We ran r²SCAN on Zr2VPtN (P4/mmm) and found that its reflectance (450 nm) is 50 %, its reflectance (550 nm) is 52 %, its reflectance (633 nm) is 50 % and its reflectance (650 nm) is 50 %. When MgPd3Au (C2/c) is calculated with r²SCAN, the reflectance (450 nm) is 53 %, the reflectance (550 nm) is 58 %, the reflectance (633 nm) is 61 % and the reflectance (650 nm) is 62 %. We ran r2SCAN+rVV10 on monoclinic Sn6Te3Se2S (C2/m, no. 12) and found that its reflectance (450 nm) is 68 %, its reflectance (550 nm) is 68 %, its reflectance (633 nm) is 70 % and its reflectance (650 nm) is 69 %. When monoclinic Sr3Pd4Ga2 (C2/m, no. 12) is calculated with r²SCAN, the reflectance (450 nm) is 45 %, the reflectance (550 nm) is 54 %, the reflectance (633 nm) is 62 % and the reflectance (650 nm) is 64 %. When orthorhombic Ba2Al3Ge (Pmm2, no. 25) is calculated with r²SCAN, the reflectance (450 nm) is 44 %, the reflectance (550 nm) is 38 %, the reflectance (633 nm) is 42 % and the reflectance (650 nm) is 42 %. When hexagonal Ag5Sb (P-62m, no. 189) is calculated with r²SCAN, the reflectance (450 nm) is 66 %, the reflectance (550 nm) is 69 %, the reflectance (633 nm) is 64 % and the reflectance (650 nm) is 64 %. When monoclinic CaLa5S6 (C2/m, no. 12) is calculated with r2SCAN+rVV10, the reflectance (450 nm) is 17 %, the reflectance (550 nm) is 14 %, the reflectance (633 nm) is 51 % and the reflectance (650 nm) is 58 %. We ran r²SCAN on tetragonal YCu4In6 (I-42m, no. 121) and found that its reflectance (450 nm) is 72 %, its reflectance (550 nm) is 69 %, its reflectance (633 nm) is 70 % and its reflectance (650 nm) is 69 %. We ran r²SCAN on rhombohedral SrSc2Ir9 (R-3m, no. 166) and found that its reflectance (450 nm) is 62 %, its reflectance (550 nm) is 65 %, its reflectance (633 nm) is 65 % and its reflectance (650 nm) is 66 %. We ran r²SCAN on tetragonal YPd6Ge (P4/mmm, no. 123) and found that its reflectance (450 nm) is 56 %, its reflectance (550 nm) is 57 %, its reflectance (633 nm) is 57 % and its reflectance (650 nm) is 57 %. We ran r²SCAN on monoclinic La8NiAg2 (C2/m, no. 12) and found that its reflectance (450 nm) is 61 %, its reflectance (550 nm) is 67 %, its reflectance (633 nm) is 67 % and its reflectance (650 nm) is 67 %. We ran r²SCAN on orthorhombic RhCu5Al6 (Cmmm, no. 65) and found that its reflectance (450 nm) is 63 %, its reflectance (550 nm) is 63 %, its reflectance (633 nm) is 62 % and its reflectance (650 nm) is 61 %. When cubic MgZrPdCu (F-43m, no. 216) is calculated with r²SCAN, the reflectance (450 nm) is 42 %, the reflectance (550 nm) is 43 %, the reflectance (633 nm) is 46 % and the reflectance (650 nm) is 46 %. We ran r²SCAN on rhombohedral AgAl7 (R-3m, no. 166) and found that its reflectance (450 nm) is 87 %, its reflectance (550 nm) is 87 %, its reflectance (633 nm) is 87 % and its reflectance (650 nm) is 87 %. When hexagonal Ca2LaAl6 (P6/mmm, no. 191) is calculated with r²SCAN, the reflectance (450 nm) is 57 %, the reflectance (550 nm) is 59 %, the reflectance (633 nm) is 59 % and the reflectance (650 nm) is 59 %. We ran r²SCAN on hexagonal Hf3Mn3Ge2Si (P-62m, no. 189) and found that its reflectance (450 nm) is 43 %, its reflectance (550 nm) is 52 %, its reflectance (633 nm) is 52 % and its reflectance (650 nm) is 54 %. We ran r²SCAN on orthorhombic LaPdAu2 (Pmmn, no. 59) and found that its reflectance (450 nm) is 40 %, its reflectance (550 nm) is 43 %, its reflectance (633 nm) is 48 % and its reflectance (650 nm) is 50 %. When Ca7Mg (I4/mmm) is calculated with r²SCAN, the reflectance (450 nm) is 68 %, the reflectance (550 nm) is 77 %, the reflectance (633 nm) is 79 % and the reflectance (650 nm) is 79 %. When tetragonal Na6BaHg2 (P4/mmm, no. 123) is calculated with r²SCAN, the reflectance (450 nm) is 80 %, the reflectance (550 nm) is 84 %, the reflectance (633 nm) is 88 % and the reflectance (650 nm) is 88 %. We ran r²SCAN on hexagonal Sc6PtSe2 (P-62m, no. 189) and found that its reflectance (450 nm) is 36 %, its reflectance (550 nm) is 54 %, its reflectance (633 nm) is 58 % and its reflectance (650 nm) is 59 %. We ran r²SCAN on orthorhombic ZrNbAs (Pmmn, no. 59) and found that its reflectance (450 nm) is 53 %, its reflectance (550 nm) is 54 %, its reflectance (633 nm) is 53 % and its reflectance (650 nm) is 53 %. We ran r²SCAN on IrCu2Zn6 (P-3m1) and found that its reflectance (450 nm) is 62 %, its reflectance (550 nm) is 64 %, its reflectance (633 nm) is 68 % and its reflectance (650 nm) is 69 %. We ran r2SCAN+rVV10 on rhombohedral SrYBi2 (R-3m, no. 166) and found that its reflectance (450 nm) is 24 %, its reflectance (550 nm) is 31 %, its reflectance (633 nm) is 34 % and its reflectance (650 nm) is 35 %. When rhombohedral Sc4Ir2Pd (R-3m, no. 166) is calculated with r²SCAN, the reflectance (450 nm) is 42 %, the reflectance (550 nm) is 53 %, the reflectance (633 nm) is 53 % and the reflectance (650 nm) is 53 %. When Y2Pt4Zn3Ga (P-4m2) is calculated with r²SCAN, the reflectance (450 nm) is 43 %, the reflectance (550 nm) is 58 %, the reflectance (633 nm) is 65 % and the reflectance (650 nm) is 65 %. We ran r²SCAN on orthorhombic Sr2RhPdIn4 (Amm2, no. 38) and found that its reflectance (450 nm) is 47 %, its reflectance (550 nm) is 47 %, its reflectance (633 nm) is 52 % and its reflectance (650 nm) is 54 %. When tetragonal Ca2Pt4SnSb3 (P-4m2, no. 115) is calculated with r²SCAN, the reflectance (450 nm) is 37 %, the reflectance (550 nm) is 48 %, the reflectance (633 nm) is 52 % and the reflectance (650 nm) is 54 %. When orthorhombic Zr2Ir5Ga (Pbam, no. 55) is calculated with r²SCAN, the reflectance (450 nm) is 55 %, the reflectance (550 nm) is 53 %, the reflectance (633 nm) is 50 % and the reflectance (650 nm) is 50 %. When monoclinic La4Bi2SbSe (P2/m, no. 10) is calculated with r2SCAN+rVV10, the reflectance (450 nm) is 36 %, the reflectance (550 nm) is 35 %, the reflectance (633 nm) is 35 % and the reflectance (650 nm) is 35 %. When hexagonal Y3Mg3RhAu2 (P-62m, no. 189) is calculated with r²SCAN, the reflectance (450 nm) is 50 %, the reflectance (550 nm) is 59 %, the reflectance (633 nm) is 59 % and the reflectance (650 nm) is 58 %. We ran r²SCAN on rhombohedral La2Ru3Ir (R-3m, no. 166) and found that its reflectance (450 nm) is 56 %, its reflectance (550 nm) is 63 %, its reflectance (633 nm) is 68 % and its reflectance (650 nm) is 68 %. We ran r²SCAN on Zr4Pt2In5 (P2/m) and found that its reflectance (450 nm) is 52 %, its reflectance (550 nm) is 54 %, its reflectance (633 nm) is 56 % and its reflectance (650 nm) is 56 %.